GGA-PBE gives a neutral Cl vacancy (site 1 of 2) in Na3Li3Cl4I2 (space group P2/m) (24-atom cell) a net spin moment of the cell of 0.957 μB and a largest spin moment on one atom of 0.313 μB.